Computed values

* pyrite-type lead(IV) oxide(110), slab thickness = 3.8 Å: PBEsol average nearest-neighbour interatomic distance 2.073 Å, slab thickness d between the centres of the outermost atoms 2.960 Å, shortest interatomic contact 2.039 Å
* VCr2AlB4 (Pmmm), W substituting for Cr (W_Cr), 1-in-8 replacement: r2SCAN+SOC average DOS within approximately ±0.4 eV of the Fermi level 0.356 states/eV per atom
* MgAgCu2, (100) slab, ~10 Å thick ({110} of the parent tetragonal lattice), outermost Ag replaced by Au: HSE06 work function φ 3.92 eV
* In3Al2Sb5 (Imm2): HSE06 length of lattice vector a 4.525 Å, unit-cell edge length b 22.58 Å, unit-cell parameter c 6.383 Å, density 5.130 g/cc, average nearest-neighbour interatomic distance 2.721 Å, shortest interatomic contact 2.669 Å
* Zr4NiAg (P4/mcc), (101) surface, 8.2 Å film: r2SCAN average DOS within approximately ±0.2 eV of the Fermi level 1.192 states/eV per atom
* hafnium digermanide (C2/c), Ta substituting for Hf (Ta_Hf), 1-in-10 replacement: r2SCAN+SOC (remark: doubtful: it includes the strain energy of another functional's geometry) substitution energy E_sub 1.53 eV
* zinc(II) oxide (P3m1), Ag substituting for Zn (Ag_Zn), 1-in-18 replacement: r2SCAN M_tot per cell 1 Bohr magnetons, largest single-site spin moment (m_max) 0.266 Bohr magnetons
* In3GaAl4P8 (P3m1), B substituting for Al (site 2 of 4), 1 in 12: r2SCAN computed widest band gap in the vicinity of the Fermi level 1.136 eV, computed energy gap between occupied and unoccupied states 1.136 eV
* GeSc2Te4 (I-4m2), (100) surface, 11.6 Å film: PBEsol electron affinity (EA) 4.37 eV
* Ca2HfO4(100) (Pbam), slab thickness = 11.4 Å: r2SCAN ionization energy 5.87 eV
* KMnF3 (P21/m), (001) surface, 8.8 Å film: PBEsol (remark: not the ground state) largest single-site spin moment (m_max) 4.338 Bohr magnetons
* ZrTi2MoZn2 (Cmmm): PBEsol B0 131 GPa
* In2AuCoSb2 (R-3m): r2SCAN formation energy per atom -0.04 eV per atom
* RuSnSe(001) (P2_1/c), slab thickness = 8.8 Å: PBEsol average DOS within approximately ±0.2 eV of the Fermi level 0.613 states/eV per atom
* CuTiGe (P6_3mc): LDA average DOS within approximately ±0.4 eV of the Fermi level 0.550 states/eV per atom
* tolovkite (IrSbS), F substituting for S (F_S), 1-in-8 replacement: LDA (remark: doubtful) M_tot per cell 0.003 Bohr magnetons, largest single-site spin moment (m_max) 0.001 Bohr magnetons